Cs2Cu2ZrTe4 in C222, -2.25% biaxial strain in the (001) plane
functional: SCAN
computed minimum vertical band gap: 1.847 eV

MnCu4ZnAlGa in P4/mmm
functional: TM
net magnetization: 0.4 μB/atom

BaCaAu2As2 in P-3m1
functional: PET-OMat-S (machine-learned potential)
ΔH_f: -0.9 eV atom⁻¹

CdSn2Se3 in I4/mmm
functional: TASK
density of states within about 0.2 eV of the Fermi energy: 0.038 states/eV per atom